We ran PBEsol ΔSCF on r2SCAN+rVV10 geometries on a C atom (bonded to 3 F and C) of intact adsorbed CF3COOH on uncovered (110) face of molybdenum (coverage 0.89 per nm²) (remark: not checked against measurements) and found that its C 1s CLS (reference: C bonded to 3 F and C in CF<sub>3</sub>COOH gas, adsorbate-free surface WF added) is -2.76 eV. We ran optB88-vdW//rev-vdW-DF2 on the reaction Co(EtCp)2* → Co(EtCp)* + (EtCp)* on Al/Co-terminated CoAl(110) (remark: the same calculation in rev-vdW-DF2 missed its lab check; DFT didn't follow the whole path) and found that its intrinsic activation energy of the surface step, from the adsorbed reactant is 1.13 eV and its apparent activation energy relative to the gas-phase reactant is -0.53 eV. We ran BEEF-vdW on rescaled rev-vdW-DF2 geometries on Mg substituting for one Si atom at a depth of 1.5 Å in Si-terminated IrSi(011) (axes b < a < c) (remark: the same calculation in rev-vdW-DF2 missed its lab check on pure metals) and found that its Mg_Si defect formation energy with chemical potentials from solid Mg and solid Si is 1.65 eV. We ran LAK + Boltzmann transport with a constant relaxation time on Sc5Pd4Si6 (Immm) (r2SCAN structure, axes a < b < c) (remark: the same calculation in r2SCAN missed its lab check on Hall coefficients for a constant mean free path; so anisotropic that a polycrystal's value can lie far from the mean) and found that its weak-field ordinary Hall coefficient at 295 K with the magnetic field along the a axis is -9.99 ×10⁻¹⁰ m³/C, its low-field ordinary Hall constant at 295 K for a field applied along the b direction (positive if hole-like) is 14.0 ×10⁻¹⁰ m³/C, its ordinary Hall resistivity per unit field ρ<sub>H</sub>/B at 295 K for weak B along c (negative for electron-like conduction) is 17.5 ×10⁻¹⁰ m³/C and its direction-averaged ordinary low-field Hall coefficient R<sub>H</sub> at 295 K (negative for electrons) is 7.17 ×10⁻¹⁰ m³/C. We ran r2SCAN-D4//ωB97X-D3(BJ) on the gas-phase ion-pair dissociation e⁻ + CoCl<sub>2</sub>(NH<sub>3</sub>) → CoCl(NH<sub>3</sub>)⁺ + Cl⁻ + e⁻ (remark: not checked against measurements) and found that its minimum energy thermochemically required for the reaction at 0 K is 7.58 eV. When the shifted (110) APB in boron monoarsenide (F-43m, #216) is calculated with DFT (r2SCAN), the normal displacement across the fault (positive for expansion) is 0.302 Å. We ran r2SCAN+rVV10//rev-vdW-DF2 on Al(CH<sub>3</sub>) on Ru(0001) (remark: the same calculation in rev-vdW-DF2 missed its lab check) and found that its E<sub>f</sub> [reference phases: Al(s), CH<sub>4</sub>(g), H<sub>2</sub>(g)] is -1.07 eV. When Ir on Ta's site in B-Ta2O5 (C2/c) is calculated with hybrid DFT (HSE06), the minimum stable charge state is -2 e. When a Cl atom (bonded to Hf of the surface) of reacted Si2Cl6 (split into Cl4Si2 (on Hf and O) and 2 × Cl (on Hf)) on bare monoclinic HfO2(-111) (coverage 0.76 per nm²) is calculated with r2SCAN ΔSCF on r2SCAN+rVV10 geometries (remark: not checked against measurements; other products may be lower), the Cl 2p3/2 binding energy minus that of Cl bonded to Si in gaseous Si<sub>2</sub>Cl<sub>6</sub> is -3.36 eV, the Cl 2p3/2 XPS shift due to initial-state effects, relative to Si-bound Cl in Si<sub>2</sub>Cl<sub>6</sub> vapor is -1.99 eV and the screening term in ΔE<sub>B</sub>(Cl 2p3/2) relative to Si-bound Cl in Si<sub>2</sub>Cl<sub>6</sub>(g) is -1.37 eV. We ran DD-PBE0 on HSE06 geometries on hydrogen at an interstitial site complexed with a silicon vacancy in elemental silicon-I (charge -1, spin 1, about C3v symmetry) (remark: such values missed their lab check; the ground state is unsure; not corrected for spin contamination) and found that its spin-spin dipolar zero-field splitting parameter D is 663 MHz and its absolute value of the rhombic ZFS parameter E (spin-spin part) is 0.00 MHz. When an added F atom (bonded to 2 Al at 1.83 to 1.98 Å with an angle of 134°; 0.1 Å into the amorphous Al2O3 from the interface) at an O vacancy with added 2 F (charge 0; 0.5 Å into the amorphous Al2O3 from the interface) in a stack of amorphous Al2O3 on amorphous InGaZnO4 is calculated with PBEsol ΔSCF on HSE06 geometries (remark: atoms' shifts narrowly missed their lab check; one small model of the interface; includes a wider rearrangement of the stack; atoms move off their sites), the binding energy (BE) of fluorine 1s electrons referred to the top of the valence band of amorphous InGaZnO<sub>4</sub>, calibrated using one measured line is 684.18 eV. When the ligand transfer F* + SiCl2(CH3)2 → Cl* + SiFCl(CH3)2, which hands Cl to a top Al atom (originally bonded to 5 F) on α-AlF3(01-12) at its fivefold site (1.92 nm² cell) is calculated with rev-vdW-DF2//r2SCAN+rVV10 (remark: r2SCAN+rVV10 missed its lab check on barriers; the ligand ends on another atom), the overall barrier height with desorption, max(E<sub>j</sub> − E<sub>i</sub>) for state j after state i is 0.79 eV. When an isolated pair of neutral Zr and Ta atoms (lowest electronic state found, the interaction energy over the bare nuclei's repulsion) is calculated with scalar-relativistic r2SCAN (remark: not checked against measurements; r2SCAN's free Zr atom has a configuration that isn't the lowest in CCSD(T); lacks spin-orbit coupling, which matters here), the Coulomb screening factor for atoms 1.1 Å apart is 0.00348, the Coulomb screening factor for atoms 1.2 Å apart is 0.00234, the Coulomb screening factor for atoms 1.3 Å apart is 0.00154, the Coulomb screening factor for atoms 1.4 Å apart is 0.000975, the Coulomb screening factor for atoms 1.5 Å apart is 0.000581 and the Coulomb screening factor for atoms 1.6 Å apart is 0.000313. When an uncharged 180° domain wall in an NbOI2-type monolayer of NbOBr2 (at +4% strain along the metal-oxygen chain axis with the other axis held, started between two pairs of chains, two walls per 4 cells) is calculated with DFT (PBEsol) (remark: not checked against measurements; the wall may be at a saddle, and functionals differ widely), the σ<sub>DW</sub> (negative if stripe domains are more stable) is 1.15 meV/Å, the wall width (from the steepest gradient between rows) is 4.0 Å and the ratio of the peak polar displacement between domain walls to that of the monodomain layer is 1. We ran ωB97M-V without VV10//ωB97X-D3(BJ) on gaseous Rh(NH2)(chd) (name: amido(1,3-cyclohexadiene)rhodium) (remark: not checked against measurements) and found that its mean static electronic polarisability is 16.8 Å³. When the reaction Ti(N(CH3)2)3Cp(g) + 1/2 [Al(N(CH3)2)3]2(g) + 15/2 H2(g) → TiAl(s) + 3 HN(CH3)2(g) + 3 CH3NCH2(g) + 5 CH4(g) is calculated with r2SCAN+rVV10//rev-vdW-DF2 (remark: this method missed its lab check, putting depositions too far uphill), the ΔE<sub>elec</sub> of reaction is 0.57 eV, the Gibbs free energy of reaction at 200 °C and 1 bar partial pressure of each gas is -1.08 eV, the Gibbs free energy of reaction at 300 °C and 1 bar partial pressure of each gas is -1.59 eV and the Gibbs free energy of reaction at 400 °C and 1 bar partial pressure of each gas is -2.07 eV. When an N atom (bonded to 3 Ga at 1.88 Å; 5.6 Å from the defect's centre; 0.8 Å into the Al0.25Ga0.75N from the interface at the N face (000-1) of Al0.25Ga0.75N) at an N vacancy (charge -1; 2.3 Å into the amorphous Si3N4 from the interface at the N face (000-1) of Al0.25Ga0.75N) in a stack of Al<sub>0.25</sub>Ga<sub>0.75</sub>N with Si<sub>3</sub>N<sub>4</sub> films on its polar faces is calculated with PBEsol ΔSCF on HSE06 geometries (remark: atoms' shifts narrowly missed their lab check; one small model of the interface; includes a wider rearrangement of the stack; a bond of the stack has broken), the ΔBE(N 1s) vs. the interior average of defect-free Al<sub>0.25</sub>Ga<sub>0.75</sub>N is -0.84 eV, the initial-state part of ΔE<sub>B</sub>(N 1s) w.r.t. the mean E<sub>B</sub> of interior sites in Al<sub>0.25</sub>Ga<sub>0.75</sub>N with the defect absent is -0.72 eV and the ΔE<sub>B</sub>(N 1s), final-state component, referred to the average line inside the Al<sub>0.25</sub>Ga<sub>0.75</sub>N in the defect-free structure is -0.12 eV. When S solute at the fcc Rh Σ3 (111)[1-10] STGB (coherent twin) (substituting for Rh, 1.33 solute atoms per nm²) is calculated with DFT (r2SCAN), the nearest-neighbour S–Rh spacing (minimum) is 2.33 Å, the Bader partial charge on the S solute is -0.33 e and the additional expansion perpendicular to the boundary plane vs. the clean boundary is 0.02 Å. We ran PBEsol on HSE06 geometries on hydrogen at an interstitial site complexed with boron substituting for carbon in 4H-carborundum (P6<sub>3</sub>mc, #186) (4H polytype, charge -1, spin 1/2, on the quasi-cubic site of C, about Cs symmetry, nucleus: Si with 3 C at 1.89 to 1.91 Å and 1 B at 1.93 Å, 2.9 Å from the atom with the most spin, mean of 2 alike) (remark: this charge is never the stable one) and found that its site spin magnetisation (Voronoi-cell integration) is 0.040 electrons. When the elementary step cyclo[C(CH<sub>2</sub>CH<sub>3</sub>)(SiH<sub>3</sub>)CHCHCHCH]_ads → cyclo[C(CH<sub>2</sub>CH<sub>3</sub>)(SiH<sub>2</sub>)CHCHCHCH]_ads + H_ads at the Si-terminated NiSi<sub>2</sub>(111) surface is calculated with harmonic transition-state theory on RPBE//rev-vdW-DF2 (remark: the reactant is unbound in this method, so this means little), the lg(k<sub>fwd</sub>/s⁻¹) at 200 °C is 7.0, the lg(k<sub>fwd</sub>/s⁻¹) at 300 °C is 8.3 and the lg(k<sub>fwd</sub>/s⁻¹) at 400 °C is 9.2. When a single Zr adatom on monolayer MoS<sub>2</sub> is calculated with HSE06+D3(BJ)//r2SCAN+rVV10 (remark: the same calculation in r2SCAN+rVV10 missed its lab check on metal adatoms; the adatom is metastable, as it's lower once it enters or rearranges the surface), the energy change on adsorbing an isolated atom on the surface (negative if bound) is -3.278 eV. We ran DFT (LDA) on monoclinic Hf<sub>0.5</sub>Zr<sub>0.5</sub>O<sub>2</sub>, space group P21/c, doped with lutetium (12.5% of cation sites) and containing 3.12% compensating oxygen vacancies (stress-free, one quasi-random Hf14Zr14Lu4O62 cell) (remark: not checked against measurements) and found that its relative energy (polar Pca2_1 phase = 0) is -23.4 meV per formula unit. When the gas-phase reaction SiF3CH3 → CH3 + SiF3 is calculated with ωB97M-V//PBE0-D3(BJ), the enthalpy of reaction at 298 K is 435.6 kJ/mol. We ran r2SCAN + SOC + Boltzmann transport with a constant mean free path on AlPt<sub>5</sub>P (P4/mmm, #123) (r2SCAN structure) (remark: not checked against measurements) and found that its transverse Lorentz-force magnetoresistance Δρ/ρ (mean over three axes, B × MFP = 100 T nm) is 1.1 %, its transverse Lorentz-force magnetoresistance Δρ/ρ (mean over three axes, B × MFP = 1000 T nm) is 43 %, its longitudinal orbital MR (three-axis average, field × mean free path = 100 T nm) is 0.26 % and its longitudinal orbital MR (three-axis average, field × mean free path = 1000 T nm) is 10 %. We ran rev-vdW-DF2 on the reaction HCHO* → CH2* + O* on Mo/Si-terminated tetragonal MoSi2(110) and found that its C–O distance in the transition state, breaking bond is 1.95 Å, its modulus of the imaginary harmonic frequency of the transition structure on a rigid slab is 419 cm⁻¹, its net Bader charge of the adsorbate at the transition state is -1.48 e and its zero-point energy correction to the forward activation energy is -0.06 eV. We ran ωB97M-V/SMD//B3LYP-D4 with no outer waters on the conversion of [Si(OH)<sub>4</sub>] to [Si(H<sub>3</sub>SiO<sub>4</sub>)(OH)<sub>3</sub>] in water with uptake of H<sub>4</sub>SiO<sub>4</sub> and release of H<sub>2</sub>O (ligand, in any protonation state: silicate) (remark: not checked against measurements, and ωB97M-V/SMD's mean absolute error on binding constants is 8.1 log units) and found that its logarithmic equilibrium constant log K at 25 °C is 0.6 and its standard molar Gibbs energy of reaction at 25 °C is -3.2 kJ/mol. When a freestanding (111)-oriented ZrO<sub>2</sub> thin film 5 cation layers thick, cut from the ferroelectric orthorhombic Pca2_1 phase (polar axis c, with 1 × (NH2⁻ added on the positive face and H⁺ added on the negative face) per 46 Å² cell) is calculated with r2SCAN+rVV10 (remark: not checked against measurements), the specific surface energy (mean of both faces, relative to the crystal and free NH3 at 0 K) is 1.2 J/m², the E − E<sub>ref</sub> (ref.: bulk monoclinic P21/c with isolated NH<sub>3</sub> at 0 K) is 391.3 meV per cation, the energy of the parent bulk crystal relative to the bulk monoclinic (P21/c) phase is 34.8 meV per cation and the reaction energy relative to the bare film per pair of charges added to the surfaces, with uptake of NH<sub>3</sub> (negative if favorable) is -1.945 eV. We ran B2GP-PLYP-D3(BJ)//ωB97X-D3(BJ) on the MoO<sub>2</sub>Cl(AsH<sub>3</sub>)⁺ + Cl + 2e⁻ channel in electron ionization of gaseous MoO<sub>2</sub>Cl<sub>2</sub>(AsH<sub>3</sub>) (remark: not checked against measurements) and found that its minimum energy thermochemically required for the reaction at 0 K is 10.88 eV. We ran DFT (PBEsol) on N atoms dispersed at random in the lattice interstices of cobalt monosilicide (P2<sub>1</sub>3, #198) (3.1 per 100 lattice sites) and found that its mass density is 6.71 g/cm^3 and its volumetric strain with respect to the ideal crystal with an equal number of sites (error bar of at least 0.5 percentage points) is 3.1 %. When the etch step (*NH)(*O)2SiF + HF(g) + HF(g) → (*NH)(*O)SiF2 + *OH + HF(g) (HF breaking the Si-O back bond, with a second HF as the proton's relay; NH in place of one of the site's O neighbours) on α-cristobalite SiO2(101) with 4.9 single silanols per nm² (1.63 nm² cell) is calculated with r2SCAN+rVV10 (remark: not checked against measurements; a better way to the gas may need less), the desorption energy of the gas-phase product is 0.52 eV. We ran DFT (r2SCAN) on Pt<sub>3</sub>Sb (I4/mmm, #139) and found that its lattice parameter along the a axis is 3.952 Å and its cell length c is 17.220 Å. In experiments on it, a = 3.94, c = 16.96 Å (D023). When interstitial Ru in alpha-quartz GeO2 (P3121) is calculated with DD-RSH-CAM (remark: a lower state may be missing; a further charge may be stable; this method missed its lab check), the minimum stable charge state is 0.00 e.